hexagonal AlW$_{4}$GeC$_{2}$ (space group P-6m2) by r2SCAN → electronic DOS in a window of about ±0.2 eV centered on the Fermi energy 0.535 states/eV per atom, Voigt–Reuss–Hill shear modulus 95.55 GPa, modulus of elasticity (Hill average) 251.3 GPa, C11 326.4 GPa, C12 116.3 GPa, C13 207.7 GPa
trigonal In$_{4}$NPAs$_{2}$ (space group P3m1) by r2SCAN → electronic DOS in a window of about ±0.2 eV centered on the Fermi energy 0.080 states/eV per atom
NpFe2Si2 (space group I4/mmm), +1.5% biaxial strain in the (001) plane by SCAN+rVV10 → electronic DOS in a window of about ±0.2 eV centered on the Fermi energy 0.652 states/eV per atom, degree of spin polarisation around E$_{F}$ 39.67 %, highest spin magnetic moment among all atomic sites 3.110 μB
tetragonal Al$_{3}$CuRu (space group I4mm) by WC → electronic DOS in a window of about ±0.2 eV centered on the Fermi energy 0.254 states/eV per atom
TaNb4N5 (space group R-3m), at 6 GPa by LDA → electronic DOS in a window of about ±0.2 eV centered on the Fermi energy 0.462 states/eV per atom
rhombohedral PtP (space group R-3m), ε$_{biax}$ = -4.5% in the (0001) plane, all other strains zero by PBEsol → electronic DOS in a window of about ±0.2 eV centered on the Fermi energy 0.580 states/eV per atom, avg. Fermi velocity v$_{F}$ 5.307 10⁵ m/s, strain energy per atom 94.15 meV/atom, mean in-plane normal stress in the tension-positive convention -22.72 GPa
tetragonal Ta$_{5}$Se$_{4}$ (space group I4/m) by PBEsol → electronic DOS in a window of about ±0.2 eV centered on the Fermi energy 0.479 states/eV per atom, Voigt–Reuss–Hill shear modulus 62.25 GPa, modulus of elasticity (Hill average) 163.4 GPa, C11 199.6 GPa, C12 121.5 GPa, C13 104.9 GPa
Pt5Cd (space group Cmmm) by WC → electronic DOS in a window of about ±0.2 eV centered on the Fermi energy 0.965 states/eV per atom
rhombohedral Zr$_{3}$Hf$_{3}$N$_{2}$ (space group R32) by PBEsol → electronic DOS in a window of about ±0.2 eV centered on the Fermi energy 0.762 states/eV per atom
orthorhombic PtRh$_{2}$Mo (space group Pmm2), +0.75% uniaxial deformation along [010] by TPSS → electronic DOS in a window of about ±0.2 eV centered on the Fermi energy 1.072 states/eV per atom, avg. Fermi velocity v$_{F}$ 3.505 10⁵ m/s
monoclinic SnAg$_{2}$SbS$_{4}$ (space group P2/m) by r2SCAN+rVV10 → electronic DOS in a window of about ±0.2 eV centered on the Fermi energy 0.201 states/eV per atom
tetragonal In$_{5}$Ru$_{4}$Fe (space group P4/mmm) by PBEsol → electronic DOS in a window of about ±0.2 eV centered on the Fermi energy 1.116 states/eV per atom, degree of spin polarisation around E$_{F}$ -27.51 %, highest spin magnetic moment among all atomic sites 2.178 μB
tetragonal ZnCu$_{2}$W (space group P4/mmm) by PBEsol+SOC → electronic DOS in a window of about ±0.2 eV centered on the Fermi energy 0.341 states/eV per atom
Mn4Pd3Ni (space group I4/mmm), on the lattice of Mn4Co3Ni by PBEsol → electronic DOS in a window of about ±0.2 eV centered on the Fermi energy 0.890 states/eV per atom, degree of spin polarisation around E$_{F}$ -30.40 %, highest spin magnetic moment among all atomic sites 3.406 μB, MAE per atom (> 0 for easy axis) 0.003 meV/atom, MAE per unit volume (positive for easy-axis anisotropy) 0.047 MJ/m³, μ$_{orb}$ of the most magnetic element 0.008 μB
Al2Bi2Se5 (space group P-3m1) by TASK → electronic DOS in a window of about ±0.2 eV centered on the Fermi energy 0.275 states/eV per atom
trigonal Ni$_{3}$PtCo$_{2}$ (space group P3m1), ε$_{biax}$ = -2.4% in the (0001) plane by r2SCAN → electronic DOS in a window of about ±0.2 eV centered on the Fermi energy 1.019 states/eV per atom, degree of spin polarisation around E$_{F}$ -74.35 %, highest spin magnetic moment among all atomic sites 2.056 μB